According to revPBE, an ordered Ga₀.₈Al₀.₂P(11-20) slab in R3m (3.8 Å film) has an EA of 3.45 eV.